DFT results

compound	space group	case	theory	remark	specific surface energy [J m⁻²]
Ca₂Pd₃(1 0 0) surface	No. 127	10.5 Å film	r2SCAN+SOC	doubtful: it includes the strain energy of another functional's geometry	1.03
RbScGeBr₆(112̄0) surface	No. 149	14.0 Å film	PBEsol	-	0.13
Ti3MoRh	Cmcm	(001) surface, 8.8 Å film	vdW-DF-C09	doubtful: it includes the strain energy of another functional's geometry	2.62
Y₃PS₂(112̄0) surface	No. 164	7.8 Å film	SevenNet-l3i5 (machine-learned potential)	-	1.05